DFT results

Within PBEsol, (La, F)-codoped HfO2 in the antipolar Pbca structure (3.12% cation and 1.56% anion substitution, respectively) (fully relaxed Hf31LaO63F supercell, one special quasi-random structure) (remark: not checked against measurements) is found to have a pseudocubic short-axis length of 5.016 Å, a pseudocubic lattice parameter bpc, with apc ≤ bpc ≤ cpc of 5.069 Å and a longest pseudocubic lattice parameter of 5.231 Å. Within PBEsol, tetragonal (P42/nmc) Hf0.5Zr0.5O2 with Mg on 6.25% of the cation sites and compensating vacancies on 3.12% of the O sites (stress-free, one quasi-random Hf15Zr15Mg2O62 cell) (remark: not checked against measurements) is found to have a pseudocubic short-axis length of 5.060 Å, a pseudocubic lattice parameter bpc, with apc ≤ bpc ≤ cpc of 5.064 Å and a longest pseudocubic lattice parameter of 5.138 Å. Within PBEsol, Ti:HfO2 in the antipolar Pbca phase, 6.25 cation% Ti (lattice-matched to the polar phase's (001) plane under +3% biaxial strain, own minimum-energy orientation, cation disorder from a single Hf30Ti2O64 SQS) (remark: not checked against measurements) is found to have a pseudocubic short-axis length of 4.856 Å, a pseudocubic lattice parameter bpc, with apc ≤ bpc ≤ cpc of 5.148 Å and a longest pseudocubic lattice parameter of 5.375 Å. Within r²SCAN+rVV10, 3.12 cat.% La + 3.12 cat.% Sc co-doped tetragonal HfO2 (P42/nmc) with compensating O vacancies on 1.56% of O sites (fully relaxed Hf30LaScO63 supercell, one special quasi-random structure) (remark: not checked against measurements; the tetragonal cell is distorted, and is tetragonal only on average) is found to have a pseudocubic short-axis length of 5.081 Å, a pseudocubic lattice parameter bpc, with apc ≤ bpc ≤ cpc of 5.084 Å and a longest pseudocubic lattice parameter of 5.157 Å. Within PBEsol, the P21/c monoclinic phase of HfO2 with Sr dopants at 3.12% of cation sites and charge-neutralizing O vacancies at 1.56% of sites (lattice-matched to the polar phase's (111) plane under +1% biaxial strain, own minimum-energy orientation, cation disorder from a single Hf31SrO63 SQS) (remark: not checked against measurements) is found to have a pseudocubic short-axis length of 4.918 Å, a pseudocubic lattice parameter bpc, with apc ≤ bpc ≤ cpc of 5.085 Å and a longest pseudocubic lattice parameter of 5.288 Å. the antipolar Pbca phase of Hf0.5Zr0.5O2 with Lu substituted on 6.25% of the cation sites and 1.56% of the O sites vacant for charge compensation (fully relaxed Hf15Zr15Lu2O63 supercell, one special quasi-random structure) was studied in PBEsol (remark: not checked against measurements), where its pseudocubic short-axis length equals 5.018 Å, its pseudocubic lattice parameter bpc, with apc ≤ bpc ≤ cpc equals 5.082 Å and its longest pseudocubic lattice parameter equals 5.240 Å. Within HSE06, tetragonal (P42/nmc) HfO2 with Al on 12.5% of the cation sites and compensating vacancies on 3.12% of the O sites, with the dopants filling adjacent cation planes in turn, normal to the polar phase's a axis (Hf28Al4O62 supercell, cell shape and volume relaxed to zero stress) (remark: not checked against measurements; the tetragonal cell is distorted, and is tetragonal only on average) is found to have a pseudocubic short-axis length of 5.023 Å, a pseudocubic lattice parameter bpc, with apc ≤ bpc ≤ cpc of 5.068 Å and a longest pseudocubic lattice parameter of 5.148 Å. P42/nmc tetragonal ZrO2 containing 3.12% aluminum and 3.12% tantalum on the metal sites (fully relaxed Zr30AlTaO64 supercell, one special quasi-random structure) was studied in r²SCAN+rVV10 (remark: not checked against measurements), where its pseudocubic short-axis length equals 5.070 Å, its pseudocubic lattice parameter bpc, with apc ≤ bpc ≤ cpc equals 5.071 Å and its longest pseudocubic lattice parameter equals 5.206 Å.